Task: estimate the LMBJ result for monoclinic CdMg3S2Te2 (space group Pm).
Answer: average electron effective mass 0.29 m0

Task: estimate the r2SCAN result for tetragonal BeZn3S4 (space group I-42m).
Answer: average electron effective mass 0.24 m0